Calculated properties

Compound & Symmetry & System & Method & Remark & Result \\
\hline
monoclinic Bi$_2$Ag$_2$NaRb$_3$ & Pm & - & DFT-PBEsol & without LO-TO splitting & highest zone-center phonon frequency 172 cm⁻¹ \\
tetragonal O & P4$_2$/mnm & at 3 GPa & r²SCAN+D3(BJ) & - & largest spin moment on one atom 0.657 μB \\
MgHgS2 & P3m1 & - & DFT (LDA) & - & mean electron effective mass 0.11 electron masses \\
monoclinic Cd$_5$SnSeTe$_5$ & Pm & - & DFT (r2SCAN) & - & mean electron effective mass 0.32 electron masses \\
tetragonal CuGe$_4$Se$_3$Te$_2$ & I4mm & - & DFT (r2SCAN) & - & calculated band gap 0.00 eV \\
rhombohedral Al$_2$Cu$_3$AgCo$_2$ & R3m & - & SevenNet-l3i5 (machine-learned potential) & without LO-TO splitting & highest zone-center phonon frequency 308 cm⁻¹ \\
AgNa2Cl3 & P-3m1 & on the lattice of KNa2Cl3 & DFT (r2SCAN) & - & bulk modulus 18 GPa \\
tetragonal Pt$_4$TiEu$_3$ & P4/mmm & - & PET-OMat-S (machine-learned potential) & - & volume 21.2 Å³ per atom \\
CuSnNS & R-3m & - & PET-OMat-S (machine-learned potential) & without LO-TO splitting & highest zone-center phonon frequency 518 cm⁻¹ \\
tetragonal AuCsC$_2$ & P4$_2$/mmc & - & PET-OMat-S+D3(BJ) (machine-learned potential) & - & volume 29.7 Å³ per atom \\
monoclinic Cu$_2$ScYTe$_4$ & P2/m & - & hybrid DFT (HSE06) & - & calculated band gap 0.83 eV \\
rhombohedral Al$_2$NiCo$_4$Ru & R$\bar{3}$m & - & PET-OMat-S (machine-learned potential) & - & bulk modulus 185 GPa \\